First-principles data

| Crystal | Symmetry | System | Theory | Remark | Result |
|---|---|---|---|---|---|
| the gas-phase dissociation AlMe(SH) → Al(SH) + CH3 | - | - | r2SCAN-D4//ωB97X-D3(BJ) | not checked against measurements | bond dissociation energy at 0 K 1.85 eV |
| an isolated pair of neutral Ca and Rb atoms | - | lowest electronic state found, classical scattering by the repulsive part of the potential, by centre-of-mass energy | scalar-relativistic ωB97M-V | not checked against measurements | momentum-transfer cross section (at 100 eV) 4.54 Å²; momentum-transfer cross section (at 300 eV) 2.58 Å²; momentum-transfer cross section (at 1000 eV) 1.24 Å²; momentum-transfer cross section (at 3000 eV) 0.596 Å² |
| unsupported (211) nanosheet comprising 4 cationic layers of antipolar Pbca-HfO2 | - | Miller indices referred to a 10.0 × 5.2 × 5.0 Å cell, clean surface | one-shot HSE06 on r2SCAN+rVV10 orbitals and geometries | not checked against measurements; the k-mesh can miss a band edge | ionisation energy (mean of both faces) 7.81 eV; electron affinity (mean of both faces) 2.25 eV; calculated band gap (counting any surface states) 5.57 eV |
| gaseous SbPhCl2 | - | name: dichloro(phenyl)antimony | binary-encounter-Bethe (BEB) theory on Hartree-Fock orbitals with an ωB97M-V threshold | not checked against measurements | peak total electron-impact ionization cross section 22.2 Å²; electron energy at the peak of the ionization cross section 70 eV |
| amorphous Si3N4 with 4.3 NH2 and 4.3 NH per nm² | - | reaction Hhfac → C5HO2F6* + H* (Hhfac = hexafluoroacetylacetone (enol)), 1.16 nm² cell | r2SCAN+rVV10 | not checked against measurements; its edge-sharing tetrahedra may be unusually reactive; one patch of a glass that a learned potential made; the slab has a lower form | reaction energy (from the separated reactants to the adsorbed products) -1.42 eV |
| amorphous In-Ga oxide (In:Ga = 1:2) | - | Ga atom (bonded to 5 O; to 6 O without the defect; 2.34 Å from the defect) at an O vacancy (charge 0; the missing O was bonded to 1 In and 3 Ga; nearest metals In at 1.8 Å, Ga at 1.9 Å, Ga at 2.3 Å, Ga at 2.3 Å and Ga at 3.2 Å) | HSE06 on r2SCAN geometries | such values missed their lab check; a learned potential made the glass | quadrupole coupling C_Q of ⁷¹Ga -22.9 MHz |
| H-decorated N dangling bond at an Si–N–Si site close to the Si3N4-on-Si(001) interface | - | at a depth of 0.7 Å in the Si from interface 1 | HSE06 | one site in one model; a lower structure may be missing; this method missed its lab check | binding energy (positive if bound) relative to interstitial H 4.3 Å into the amorphous Si3N4 (Fermi level at mid-gap of Si) 1.37 eV; binding energy (positive if bound) relative to interstitial H 4.3 Å into the amorphous Si3N4 (Fermi level at the CBM of Si) 1.37 eV |
| amorphous In-Ga-Zn oxide (In:Ga:Zn = 10:1:1) | - | Zn atom (bonded to 4 O; 3.79 Å from the defect) at an O vacancy (charge 0; the missing O was bonded to 2 In and 1 Ga; nearest metals In at 1.7 Å, In at 1.8 Å, Ga at 2.2 Å, In at 3.6 Å and Zn at 3.8 Å) | LAK on r2SCAN geometries | such values missed their lab check; a learned potential made the glass; it may ionize in a larger cell | quadrupole coupling C_Q of ⁶⁷Zn 31.1 MHz |
| electron-attachment-induced fragmentation of vapor-phase ZrCl2Br into ZrClBr⁻ and neutral Cl | - | - | PBE0-D3(BJ)//ωB97X-D3(BJ) | not checked against measurements; a ground state's spin is unsure | thermochemical threshold energy at 0 K 3.90 eV |
| the gas-phase reaction GaCl(NMe2)2 → GaCl(NMe2) + NMe2 | - | - | r2SCAN-D4//PBE0-D3(BJ) | not checked against measurements | bond dissociation enthalpy at 298 K 275.4 kJ/mol |
| InGaZnO4 in a low-density amorphous state at 4.75 g/cm³ | - | O atom (bonded to 2 In and 1 Zn; 3.40 Å from the defect) at interstitial H (charge -1; as H on metal; nearest metals Zn at 1.7 Å, In at 1.8 Å, Zn at 2.9 Å, In at 3.2 Å and Ga at 3.3 Å) | r²SCAN | such values missed their lab check; a learned potential made the glass; usually not the lowest form at this charge | quadrupole coupling C_Q of ¹⁷O 5.26 MHz; field-gradient asymmetry η 0.37 |
| amorphous In-Ga-Zn-O (In:Ga:Zn = 2:1:2) | - | Zn atom (bonded to 5 O; 3.98 Å from the defect) at an O vacancy (charge 0; the missing O was bonded to 2 In, 1 Ga and 1 Zn; nearest metals Zn at 1.5 Å, In at 1.9 Å, Ga at 2.5 Å, In at 2.6 Å and Zn at 3.1 Å) | r²SCAN | such values missed their lab check; a learned potential made the glass | quadrupole coupling C_Q of ⁶⁷Zn 14.4 MHz; field-gradient asymmetry η 0.18 |
| carbon-doped oxide (SiCOH) with two CH3 for every three Si (amorphous Si27C18O45H54 model) | - | one H2 molecule, lowest-energy interstitial site of one cell, centre 2.69 Å from the nearest pristine host atom, shortest nonbonded contact H···H 2.53 Å | rev-vdW-DF2 on r2SCAN+rVV10 geometries | not checked against measurements; the glass is a bond-switching model | solution energy (from the free gas, negative if bound) -0.12 eV |
| H-Si(111) surface with each top Si atom singly terminated | - | etch step (*Si)GeHCl2 + HCl(g) → *SiH + GeHCl3(g) (HCl breaking the last Ge-Si back bond), periodic slab with a lateral area of 1.15 nm² | RPBE//r2SCAN+rVV10 | r2SCAN+rVV10 missed its lab check on barriers | activation barrier (from the adsorbed state) 2.07 eV; transition-state energy (relative to the separated reactants) 2.10 eV; reverse barrier (from the adsorbed products) 2.41 eV |
| Heusler Cu2ZrAl | Fm-3m | - | RPBE | not checked against measurements | Fermi surface area summed over both spins 24.2 Å⁻²; mean Fermi velocity 6.89 ×10⁵ m/s; density of states at the Fermi level 0.342 states/(eV atom) |
| zinc-blende GaP | F-43m | vacancy of Ga next to interstitial H, in its lowest form at each charge | HSE06 | not checked against measurements | change in formation energy at a hydrostatic volume change of -1.5% (charge -2, Fermi level at the valence band top) -64 meV; change in formation energy at a hydrostatic volume change of +1.5% (charge -2, Fermi level at the valence band top) 47 meV; change in formation energy at -2% biaxial strain in the (001) plane in the most favourable orientation (charge -2, Fermi level at the valence band top) -287 meV; change in formation energy at +2% biaxial strain in the (001) plane in the most favourable orientation (charge -2, Fermi level at the valence band top) -229 meV; change in formation energy at -1% strain under uniaxial stress along [110] in the most favourable orientation (charge -2, Fermi level at the valence band top) -154 meV; change in formation energy at +1% strain under uniaxial stress along [110] in the most favourable orientation (charge -2, Fermi level at the valence band top) -60 meV |
| orthorhombic nickel silicide (NiSi) | Pnma, No. 62 | MnP-type cell with c > a > b, compressive load parallel to [001], lateral and shear stresses relaxed | r²SCAN | - | strain energy (at 0.8% compressive strain) 0.4 meV/atom; strain energy (at 2% compressive strain) 2.5 meV/atom; strain energy (at 4% compressive strain) 9.4 meV/atom; strain energy (at 6% compressive strain) 20.7 meV/atom; strain energy (at 8% compressive strain) 35.4 meV/atom; strain energy (at 9% compressive strain) 43.2 meV/atom |
| reaction RuCp2* → Ru(cyclo[CCHCHCHCH])(Cp)* + H* on Al-terminated RuAl(100) precovered with 5.0 C2H5 per nm² | - | simulation cell of 1.61 nm² in the surface plane | harmonic transition-state theory on RPBE//rev-vdW-DF2 | may be too fast, as any rise to the separated fragments isn't counted; the reactant is unbound in this method, so this means little | log10 of the forward rate constant in s⁻¹ (200 °C) -23.9; log10 of the forward rate constant in s⁻¹ (300 °C) -17.6; log10 of the forward rate constant in s⁻¹ (400 °C) -13.2 |
| Ta segregant at the Σ3 (112)[1-10] STGB in bcc Mo | - | 0.73 nm² per solute atom | r²SCAN | not checked against measurements | free-surface segregation energy from a substitutional site in bulk Mo (negative if bound) (solute left where the cleavage finds it) 0.24 eV |
| polar Pca2₁ HfO2 containing Ba on 3.12% of cation sites together with compensating O-site vacancies on 1.56% of O sites | - | (111) film, ε_xx = ε_yy = +1%, single SQS cell (Hf31BaO63) | LDA | not checked against measurements | lattice constant a 5.225 Å; lattice constant b 5.000 Å; lattice constant c 5.036 Å |
| gaseous AsH(tBu)⁺ | - | rearranged, cation of: (tert-butyl)hydridoarsenic | ωB97M-V//ωB97X-D3(BJ) | - | ground-state spin multiplicity 1 |
| Ta(CH3)3Cl2(a) → Ta(CH3)3Cl(a) + Cl(a) on the Al-terminated (110) face of Al3Ta | - | - | optB88-vdW//rev-vdW-DF2 | this method puts whole depositions too far uphill; an adsorbed state has a lower form, perhaps behind a barrier | reaction energy (each species adsorbed separately) -1.64 eV |
| Rh(211) surface with a layer of adsorbed MeCp ligands | - | simulation cell of 1.07 nm² in the surface plane | RPBE//rev-vdW-DF2 | not checked against measurements | mean formation energy per adsorbate (0.9 per nm², against CH4(g) and H2(g)) 5.96 eV; mean formation energy per adsorbate (1.9 per nm², against CH4(g) and H2(g)) 6.08 eV; mean formation energy per adsorbate (2.8 per nm², against CH4(g) and H2(g)) 6.56 eV |
| gaseous NO3 | - | name: the neutral radical of the nitrato ligand | ωB97M-V//ωB97X-D3(BJ) | - | change in the anion's energy on relaxing from the neutral's geometry -0.38 eV |